DFT results

* β-Si3N4(0001) with 6.0 NH2 and 6.0 NH per nm², band of the symmetric C-H stretch of CH3 bonded to C (2 modes per cell) at the reacting site after the step Ru(dmbd)(CO)3 → Ru(dmbd)(CO)2* + CO (dmbd = 2,3-dimethylbutadiene), 1.5 nm² cell: r²SCAN+rVV10 (remark: not checked against measurements; the product may have lower forms) infrared intensity per cell for polarization perpendicular to the surface 13 km/mol
* bare, unpassivated (-111) surface of the monoclinic polymorph of HfO2, I atom (bonded to 2 Hf of the surface) of reacted TiI4 (split into I3Ti (on Hf and O) and I (on Hf)), θ = 0.76 nm⁻²: r²SCAN ΔSCF on r²SCAN+rVV10 geometries (remark: not checked against measurements; other products may be lower) core-level I 3d5/2 binding-energy shift (relative to I bonded to Ti in gaseous titanium tetraiodide) -2.11 eV, initial-state part of the I 3d5/2 shift (relative to I bonded to Ti in gaseous titanium tetraiodide) -1.26 eV, final-state (screening) part of the I 3d5/2 shift (relative to I bonded to Ti in gaseous titanium tetraiodide) -0.85 eV
* In-Ga-Zn oxide (amorphous, 3:1:2 metal atomic ratio), O atom (bonded to 2 In and 2 Zn; 2.84 Å from the defect) at an O vacancy (charge +2; the missing O was bonded to 3 In; nearest metals In at 2.5 Å, In at 2.6 Å, In at 3.0 Å, Zn at 3.2 Å and Zn at 3.4 Å): HSE06 on r²SCAN geometries (remark: such values missed their lab check; a learned potential made the glass) C_Q(¹⁷O) -3.04 MHz
* β-Ga2O3 (C2/m) with As on 8.33% of the Ga sites (3.2×10²¹ cm⁻³), periodic array of neutral dopants, site beside 6 O, at the undoped r2SCAN lattice, site symmetry m, no spin-orbit coupling: HSE06 on r²SCAN geometries (remark: not checked against measurements) centroid of the As p resonance in the conduction band relative to E_VBM 7.66 eV, bottom of the As p level in the conduction band (above the valence band edge) 7.13 eV, maximum energy of the As p level in the conduction band, relative to the valence band maximum 8.17 eV, As p level filling (conduction band) 0.0 %, share on As of the As p level in the conduction band 30 %
* Al(CH3CH(CH2)CH3)2(iPr-amd) adsorbed on Al/Cu-terminated θ-CuAl2(101), iPr-amd: N,N'-diisopropylacetamidinate: rev-vdW-DF2 (remark: this method missed its lab check) adsorbate binding energy (negative = attractive) -1.16 eV, formation energy w.r.t. Al(s) + CH4(g) + NH3(g) + H2(g) 9.34 eV
* a-SiOₓ (x = 1.75, Si40O70 model), one NH3 molecule, at one cell's bottleneck, in a ring of 8 Si and 7 O atoms, centred 2.39 Å from the nearest atom of the undisturbed glass, closest contact H to O 1.98 Å: r²SCAN+rVV10 (remark: not checked against measurements; the glass is a bond-switching model) bottleneck energy of the easiest permeation path through the glass, relative to the permeant in vacuum 0.23 eV, diffusion activation energy ED (maximum along the most favourable pathway through the glass, measured from the most stable site) 0.88 eV, change in the permeation barrier due to zero-point motion 0.09 eV
* wurtzite GaN co-doped with Zn (8.33% of cation sites) and Si (8.33% of cation sites), (0001) film, biaxial strain ε = +2%, one quasi-random cation arrangement in a Ga40Zn4Si4N48 cell: r²SCAN+rVV10 average bond distance of Zn to its bonded neighbors 2.032 Å
* a-Al2O3/a-SiO2 stack, O atom (bonded to 2 Al at 1.68 to 1.74 Å with an angle of 125°; 2.1 Å from the defect's centre; 1.7 Å into the amorphous Al2O3 from the interface) at an O vacancy (charge +2; 0.5 Å into the amorphous Al2O3 from the interface) in a stack: r²SCAN ΔSCF on HSE06 geometries (remark: atoms' shifts narrowly missed their lab check; one small model of the interface; includes a wider rearrangement of the stack) ΔEB(O 1s) referenced to the average line position inside the a-Al2O3 layer without the defect -0.98 eV
* H2O2/F⁻-mediated oxidation of the Ge-Ge bond of Ge(GeH3)2(OH)-GeH3 (cluster model for Ge) in water, 3 additional explicit water molecules, 1 M preassociated etchant, stepwise oxidation: ωB97M-V/C-PCM//B3LYP-D4 (remark: this method missed its lab check; ωB97M-V's barriers for Ge and SiGe are far above those from measured etch rates) Δ‡G at 25 °C (greatest increase from the reactants or any preceding local minimum) 115.6 kJ/mol, log10(k_Eyring/s⁻¹) per bond at 25 °C with 1 mol/L pre-associated etchant -7.5
* Si, substitutional Be, charge -1, spin 1/2, about Cs symmetry, nucleus: Si with 4 Si at 2.36 to 2.37 Å, 5.8 Å from the atom with the most spin: HSE (remark: probably depends on the cell's size; the isotropic part lacks core polarization) ²⁹Si a_iso -9.11 MHz, b(²⁹Si) (A∥ = a + 2b) -4.35 MHz
* gas-phase reaction of (1,3-butadiene)(cyclopentadienyl)rhodium with HCl to form Rh(CH2CHCHCH2)Cl and cyclopentadiene: ωB97X-D3(BJ) activation entropy at 298 K and 1 bar relative to the separated reactants on the singlet surface -141.1 J/(mol K), ZPE contribution to ΔH‡ relative to the separated reactants on the singlet surface -0.3 kJ/mol
* bare Cu(110), band of the antisymmetric C-H stretch of CH3 bonded to N (4 modes per cell) at the reacting site after the step SiMe3(NMe2) → SiMe3* + NMe2*, 1.1 nm² cell: r²SCAN+rVV10 (remark: such values missed their lab check in r2SCAN+rVV10; the product may have lower forms) harmonic vibrational frequency (intensity-weighted average) 3004 cm⁻¹, 0→1 transition wavenumber (Morse oscillator estimate) 2858 cm⁻¹, harmonic wavenumber after deuteration (H → D) 2226 cm⁻¹
* α-Al2O3, complex formed by a F atom occupying an O lattice site and an Y atom occupying an Al lattice site, charge 0, spin 1/2, about C1 symmetry, nucleus: O with 3 Al at 1.77 to 1.91 Å and 1 Y at 2.22 Å, 2.22 Å from the atom with the most spin: HSE (remark: this charge is never the stable one) integrated p spin density inside the atomic PAW sphere 0.030 electrons
* Ge, substitutional Pd, most stable configuration of each charge state: r²SCAN (remark: the spin is unsure) relaxation volume in charge state 0 -1.3 Å3, lower bound over defect orientations of the formation energy change per unit tensile biaxial strain in the (001) plane, defect charge 0 -59 meV/%, largest (most positive or least negative) strain derivative of the formation energy among defect orientations, (001) biaxial tension, q = 0 140 meV/%, dE_f/dε for uniaxial stress ∥ [110] (ε > 0 in tension, q = 0, min. over orientations) -29 meV/%, strain sensitivity of the defect formation energy under [110] uniaxial tensile stress, signed maximum over orientations (q = 0) 69 meV/%
* conversion of adsorbed NH3 to adsorbed NH2 plus adsorbed hydrogen on Rh(111) covered beforehand by 1.3 hfac per nm², 1.57 nm² cell, hfac: hexafluoroacetylacetonate: harmonic transition-state theory on RPBE//rev-vdW-DF2 (remark: any barrier to entering the layer is left out) log₁₀ of the reaction probability per gas-surface collision at 300 °C, without blocking by the layer -9.2
* Sn-doped rutile GeO2 (P42/mnm) with 6.25% of the Ge sites substituted (2.2×10²¹ cm⁻³), neutral dopants in a periodic supercell, undoped r2SCAN lattice parameters, without SOC: HSE06 on r²SCAN geometries (remark: this method missed its lab check) calculated Eg(doped) − Eg(undoped), taken between host-like band edges 0.142 eV